Computed values

## H2SO4-facilitated water attack on cluster-modeled SiO2 (Si(OSiH3)3-OH) with Si-O bond rupture in an aqueous medium, associative reaction path, 1 M etchant as a preformed complex, 3 added explicit waters
r2SCAN-D4/SMD//B3LYP-D4 results
remark: this method missed its lab check
complexation free energy at 25 °C (reactant complex minus separated reactants): 18.4 kJ/mol
G(TS1) − G(separated reactants) for Si–O bond formation with H transfer at 25 °C: 74.6 kJ/mol
relative Gibbs energy of the intermediate adduct (25 °C, separated reactants taken as zero): 68.5 kJ/mol
Gibbs free energy ΔG at 25 °C of the second transition state, in which the Si–O bond breaks and H is transferred, referenced to infinitely separated reactants: 75.6 kJ/mol
ΔG of the product complex vs. separated reactants (25 °C): 17.4 kJ/mol

## Ge-Ge bond cleavage in Ge(GeH3)(OH)2-GeH3 (a cluster model of germanium) by HF2⁻ in aqueous solution, 1 further explicit water, etchant at 1 mol/L, associative path
r2SCAN-D4/SMD//B3LYP-D4 results
remark: this method missed its lab check; with so few waters the separated reactants lie too high, so the etchant seems too reactive
complexation free energy at 25 °C (reactant complex minus separated reactants): 10.4 kJ/mol
free energy of the Ge–F bond-forming transition state TS1 relative to the isolated reactants at 25 °C: 54.3 kJ/mol
Gibbs energy change from the separated reactants to the first intermediate (adduct) at 25 °C: 31.3 kJ/mol
Gibbs free energy of TS2 (Ge–Ge bond cleavage) relative to the separated reactants at 25 °C: 105.7 kJ/mol
Gibbs free energy of the second intermediate (bond cleaved, new group on the central atom) relative to the separated reactants at 25 °C: 103.3 kJ/mol
free energy at 25 °C of the third activated complex (2 hydrogen transfers) with the separated reactants taken as zero: 95.2 kJ/mol

## Si–O cleavage reaction Si(CH3)2(OH)–OSi(OH)3 + HF2⁻ + NH4⁺ in water (cluster model of low-κ OSG), associative reaction path, 1 M etchant as a preformed complex, 3 added explicit waters
ωB97M-V/SMD//B3LYP-D4 results
remark: this method missed its lab check
complexation free energy at 25 °C (reactant complex minus separated reactants): 7.0 kJ/mol
free energy of the Si–F bond-forming transition state TS1 relative to the isolated reactants at 25 °C: 67.7 kJ/mol
relative Gibbs energy of the intermediate adduct (25 °C, separated reactants taken as zero): 58.0 kJ/mol
Gibbs free energy ΔG at 25 °C of the second transition state, in which the Si–O bond breaks and H is transferred, referenced to infinitely separated reactants: 68.5 kJ/mol
ΔG of the product complex vs. separated reactants (25 °C): 15.4 kJ/mol

## oxidation of the Ge–Ge bond in the Ge model cluster GeH(GeH3)2-GeH3 by aqueous H2SO5, concerted oxidation pathway, 3 extra explicit waters, 1 mol L⁻¹ pre-associated etchant
PBE0-D3(BJ)/SMD//B3LYP-D4 results
remark: this method missed its lab check
complexation free energy at 25 °C (reactant complex minus separated reactants): 27.6 kJ/mol
G_TS − G_reactants (separated reactants) for making 2 Ge-O bonds and breaking Ge-Ge and O-O, at 25 °C: 116.1 kJ/mol
ΔG of the product complex vs. separated reactants (25 °C): -339.8 kJ/mol

## Ti–O bond cleavage in TiF3-OTi(OH)3 (a cluster model of TiO2) by OH⁻ in aqueous solution, hydrolysis reaction, 3 additional explicit waters, etchant concentration 1 mol/L
LC-ωPBE-D3(BJ)/SMD//B3LYP-D4 results
remark: this method missed its lab check; includes the metal's uptake of water; the metal may hold too few waters; forms with a further bridge, which can be much lower, were left out
complexation free energy at 25 °C (reactant complex minus separated reactants): -81.5 kJ/mol
ΔG of the product complex vs. separated reactants (25 °C): -58.3 kJ/mol

## Cd–Te oxidation by Br2(aq) in CdTe modeled as the Cd(OH)(H2O)2-TeH cluster, 3 additional explicit water molecules, 1 M etchant, stepwise oxidation
ωB97M-V/C-PCM//B3LYP-D4 results
remark: this method missed its lab check; a structure keeps a stray imaginary mode; includes the metal's uptake of water; the metal may hold too few waters
complexation free energy at 25 °C (reactant complex minus separated reactants): -3.6 kJ/mol
ΔG(INT1) relative to the separated reactants, bond intact and no new ligand but water on the metal, 25 °C: -78.5 kJ/mol
relative free energy of the second intermediate (reference: separated reactants), bond not yet broken, oxidant already split, no new ligand apart from water on the metal, 25 °C: -130.2 kJ/mol
Gibbs energy of the third intermediate relative to the separated reactants (with the bond whole and no new group other than water on the metal after the oxidant has split, 25 °C): -158.9 kJ/mol
ΔG of the product complex vs. separated reactants (25 °C): -205.0 kJ/mol

## aqueous cleavage of the Si-N bond of Si(OSi(OH)3)(OH)2-NHSiH3 (a cluster model of nitride with silica on it) by F⁻ with NH4⁺, associative reaction path, 1 M etchant as a preformed complex, 3 added explicit waters
PBE0-D3(BJ)/SMD//B3LYP-D4 results
remark: this method missed its lab check
complexation free energy at 25 °C (reactant complex minus separated reactants): -5.6 kJ/mol
free energy of the Si–F bond-forming transition state TS1 relative to the isolated reactants at 25 °C: 41.4 kJ/mol
Gibbs energy change from the separated reactants to the first intermediate (adduct) at 25 °C: 12.4 kJ/mol
G_rel of the 2nd TS (H transfer, 25 °C, reference: reactants at infinite separation): 31.5 kJ/mol
G_rel of intermediate 2 (adduct, 25 °C, reference: reactants at infinite separation): 10.2 kJ/mol
relative Gibbs energy of intermediate 3 (adduct, 25 °C, separated reactants = 0): 24.3 kJ/mol

## Si–O bond cleavage in SiF3-OSi(OH)3 (a cluster model of SiO2) by OH⁻ in aqueous solution, microsolvated by 2 extra waters, 1 mol/L etchant, associative route
PBE0-D3(BJ)/SMD//B3LYP-D4 results
remark: this method missed its lab check
complexation free energy at 25 °C (reactant complex minus separated reactants): -33.6 kJ/mol
G(TS1) − G(separated reactants) for Si–O bond formation with H transfer at 25 °C: -19.9 kJ/mol
Gibbs energy change from the separated reactants to the first intermediate (adduct) at 25 °C: -93.3 kJ/mol
G_rel of intermediate 2 (adduct, 25 °C, reference: reactants at infinite separation): -51.9 kJ/mol
ΔG of TS3 vs. separated reactants (Si-O bond breaking, 2 H transfers, 25 °C): -19.5 kJ/mol
ΔG of the product complex vs. separated reactants (25 °C): -88.5 kJ/mol

## hydrolysis of the Si–O bond of Si(CH3)(OH)2-OSiH3 (a low-k organosilicate cluster model) in aqueous solution, microsolvated by 6 additional waters, in pure water, associative channel
LC-ωPBE-D3(BJ)/SMD//B3LYP-D4 results
remark: this method missed its lab check
complexation free energy at 25 °C (reactant complex minus separated reactants): 8.4 kJ/mol
relative Gibbs energy of the intermediate adduct (25 °C, separated reactants taken as zero): 91.4 kJ/mol
free energy of the second transition state (Si–O bond breaking) relative to the isolated reactants at 25 °C: 101.8 kJ/mol
ΔG of the product complex vs. separated reactants (25 °C): 27.9 kJ/mol

## HF-induced Ta–N bond rupture in the oxidized tantalum nitride surface model TaO(OH)2-NHTaO(OH)2 under aqueous conditions, 1 M etchant, 3 more waters treated explicitly, bond from the metal to the incoming group forms first
ωB97M-V/C-PCM//B3LYP-D4 results
remark: this method missed its lab check; includes the metal's uptake of water; the metal may hold too few waters; forms with a further bridge, which can be much lower, were left out
complexation free energy at 25 °C (reactant complex minus separated reactants): -119.5 kJ/mol
G(TS1) − G(separated reactants) for Ta–F bond formation with H transfer at 25 °C: -116.9 kJ/mol
intermediate free energy referenced to the free reactants (bond not yet broken, entering group other than water bonded to the metal, 25 °C): -206.4 kJ/mol
Gibbs free energy ΔG at 25 °C of the second transition state, in which the Ta–N bond breaks and H is transferred, referenced to infinitely separated reactants: -137.1 kJ/mol

## HF attack on the germanium model cluster Ge(GeH3)(OH)2-GeH3 with Ge–Ge bond rupture in aqueous solution, 1 extra explicit H2O, 1 M etchant, direct path, no adduct
ωB97M-V/SMD//B3LYP-D4 results
remark: this method missed its lab check
complexation free energy at 25 °C (reactant complex minus separated reactants): 15.9 kJ/mol
relative Gibbs free energy of transition state 1 at 25 °C (Ge–F bond making, Ge–Ge bond breaking and H transfer, separated reactants = 0): 176.7 kJ/mol
relative free energy of the post-cleavage intermediate carrying a new group on its center (25 °C, sum of isolated reactants set to zero): 144.1 kJ/mol
G_rel of the 2nd TS (H transfer, 25 °C, reference: reactants at infinite separation): 144.2 kJ/mol
ΔG of the product complex vs. separated reactants (25 °C): -13.3 kJ/mol

## aqueous-phase scission of the silicon–oxygen bond in Si(OH)2F-OSiH3 (a molecular model for SiO2) by H3PO4, no additional explicit H2O molecules, 1 mol/L etchant, associative route
LC-ωPBE-D3(BJ)/SMD//B3LYP-D4 results
remark: this method missed its lab check
complexation free energy at 25 °C (reactant complex minus separated reactants): 12.3 kJ/mol
free energy of the Si–O bond-forming transition state TS1 relative to the isolated reactants at 25 °C: 38.4 kJ/mol
Gibbs energy change from the separated reactants to the first intermediate (adduct) at 25 °C: 30.5 kJ/mol
G_rel of the 2nd TS (H transfer, 25 °C, reference: reactants at infinite separation): 55.7 kJ/mol
G_rel of intermediate 2 (adduct, 25 °C, reference: reactants at infinite separation): 53.3 kJ/mol
ΔG‡ for Si-O bond cleavage via TS3 measured from the separated reactants at 25 °C: 55.4 kJ/mol

## attack by H2F3⁻(aq) on the SiON model cluster Si(OSiH3)2(NH2)-NHSiH3 with rupture of the Si–N bond, microsolvated by 3 extra waters, 1 mol/L etchant, associative route
ωB97M-V/SMD//B3LYP-D4 results
remark: this method missed its lab check
complexation free energy at 25 °C (reactant complex minus separated reactants): 16.1 kJ/mol
free energy of the Si–F bond-forming transition state TS1 relative to the isolated reactants at 25 °C: 22.1 kJ/mol
Gibbs energy change from the separated reactants to the first intermediate (adduct) at 25 °C: -34.7 kJ/mol
G_rel of intermediate 2 (adduct, 25 °C, reference: reactants at infinite separation): -7.6 kJ/mol
Gibbs energy of the third activated complex (Si-F bond forming) minus the summed Gibbs energies of the individual reactants at 25 °C: 15.0 kJ/mol
relative Gibbs energy of intermediate 3 (adduct, 25 °C, separated reactants = 0): -66.3 kJ/mol

## Nb-O bond breaking by HF(aq) plus H3O⁺(aq) in Nb2O5 modeled as a NbO(OH)2-ONbO(OH)2 cluster, explicit solvation by 3 extra waters, 1 molar etchant in preassociated form, bond from metal to entering group formed first
ωB97M-V/SMD//B3LYP-D4 results
remark: this method missed its lab check; a structure keeps a stray imaginary mode; includes the metal's uptake of water; the metal may hold too few waters; forms with a further bridge, which can be much lower, were left out
complexation free energy at 25 °C (reactant complex minus separated reactants): -54.1 kJ/mol

## aqueous-phase scission of the germanium–oxygen bond in Ge(OH)3-OGe(OH)3 (a molecular model for GeO2) by HF, microsolvated by 4 extra waters, 1 mol/L etchant, associative route
PBE0-D3(BJ)/SMD//B3LYP-D4 results
remark: this method missed its lab check
complexation free energy at 25 °C (reactant complex minus separated reactants): 7.9 kJ/mol
free energy of the Ge–F bond-forming transition state TS1 relative to the isolated reactants at 25 °C: 28.1 kJ/mol
relative Gibbs energy of the intermediate adduct (25 °C, separated reactants taken as zero): 11.1 kJ/mol
Gibbs free energy ΔG at 25 °C of the second transition state, in which the Ge–O bond breaks and H is transferred, referenced to infinitely separated reactants: 37.5 kJ/mol
ΔG of the product complex vs. separated reactants (25 °C): 5.3 kJ/mol

## H3O⁺-assisted hydrolysis of AlCl2(H2O)–NHAl(OH)2(H2O) (a cluster mimicking AlN) at the Al–N bond in water, hydrolysis reaction, 3 additional explicit waters, etchant concentration 1 mol/L
ωB97M-V/C-PCM//B3LYP-D4 results
remark: this method missed its lab check; includes the metal's uptake of water; the metal may hold too few waters; forms with a further bridge, which can be much lower, were left out
complexation free energy at 25 °C (reactant complex minus separated reactants): -17.7 kJ/mol
ΔG‡ (Al–N cleavage, 25 °C, vs. separated reactants): 4.8 kJ/mol
ΔG of the product complex vs. separated reactants (25 °C): -91.0 kJ/mol